- Pt9Ag3B5 (No. 189): r2SCAN meta-GGA states at the Fermi level 0.22 per eV per atom
- Y2Ni2Ga (Immm): r2SCAN meta-GGA states at the Fermi level 0.57 per eV per atom
- Sc4Au2O (I4/mmm): r2SCAN meta-GGA states at the Fermi level 0.98 per eV per atom
- Sr2F5 (No. 72): r2SCAN meta-GGA states at the Fermi level 0.095 per eV per atom
- Ca3Ge5 (No. 63): r2SCAN meta-GGA states at the Fermi level 0.35 per eV per atom
- BaAg2BiSb (No. 129): r²SCAN+rVV10 states at the Fermi level 0.29 per eV per atom
- Ba4SbOTe (Cmcm): r²SCAN+rVV10 states at the Fermi level 0.69 per eV per atom
- Mg3Ir3Si8 (No. 216): r2SCAN meta-GGA states at the Fermi level 0.41 per eV per atom
- NbInSb (No. 70): r2SCAN meta-GGA states at the Fermi level 0.48 per eV per atom
- Sr12Au5In (No. 71): r2SCAN meta-GGA states at the Fermi level 0.75 per eV per atom
- BaInCr2O8 (No. 147): r²SCAN+U states at the Fermi level 0.42 per eV per atom
- FeB-type EuCu: r2SCAN meta-GGA states at the Fermi level 0.63 per eV per atom
- YMg3Ag2 (No. 12): r2SCAN meta-GGA states at the Fermi level 0.57 per eV per atom
- Y2Ir4GeSi3 (No. 115): r2SCAN meta-GGA states at the Fermi level 0.42 per eV per atom
- CaCo2As2 (No. 139): r2SCAN meta-GGA states at the Fermi level 0.43 per eV per atom
- BaCuTe2Se4 (No. 121): r²SCAN+rVV10 states at the Fermi level 0.41 per eV per atom
- Cs6TaP4 (No. 186): r²SCAN+rVV10 states at the Fermi level 0.67 per eV per atom
- La6RhSe5 (No. 12): r²SCAN+rVV10 states at the Fermi level 0.65 per eV per atom
- La8YMg2 (No. 12): r2SCAN meta-GGA states at the Fermi level 1.13 per eV per atom
- Zr4CBi2N (No. 164): r2SCAN meta-GGA states at the Fermi level 0.46 per eV per atom
- Ca8PdAu5 (No. 82): r2SCAN meta-GGA states at the Fermi level 0.58 per eV per atom
- Sr4Pd5P5 (No. 63): r2SCAN meta-GGA states at the Fermi level 0.35 per eV per atom
- PtCu2Au3 (C2/m): r2SCAN meta-GGA states at the Fermi level 0.30 per eV per atom
- Fe4ZnAl5 (No. 47): r2SCAN meta-GGA states at the Fermi level 0.33 per eV per atom
- SrCu6Ge2 (P4/mmm): r2SCAN meta-GGA states at the Fermi level 0.29 per eV per atom
- Sr2Pd4Ga3Sn (No. 115): r2SCAN meta-GGA states at the Fermi level 0.44 per eV per atom
- Sr2MgAg4Al3 (No. 115): r2SCAN meta-GGA states at the Fermi level 0.56 per eV per atom
- CuSn4 (No. 123): r2SCAN meta-GGA states at the Fermi level 0.48 per eV per atom
- Pd2SnSb (No. 51): r2SCAN meta-GGA states at the Fermi level 0.37 per eV per atom
- La5PtGe2 (No. 55): r2SCAN meta-GGA states at the Fermi level 0.62 per eV per atom
- Rh3IrPt4 (C2/m): r2SCAN meta-GGA states at the Fermi level 1.51 per eV per atom
- ZrCo5Si3 (No. 176): r2SCAN meta-GGA states at the Fermi level 0.47 per eV per atom